Compound	Space group	System	Functional	Remark	Fermi contact hyperfine constant of ⁷⁵As [MHz]	b(⁷⁵As) (anisotropic hf term, A∥ = a + 2b) [MHz]
zinc-blende GaAs	#216	tungsten on the gallium site, charge +1, spin 1, about Td symmetry, nucleus: As with 1 W at 2.46 Å and 3 Ga at 2.49 Å, 2.46 Å from the atom with the most spin, mean of 4 alike	PBEsol on HSE06 geometries	the isotropic part lacks core polarization; in a test radical the isotropic part was over 25% off the all-electron value	-28.4	-4.03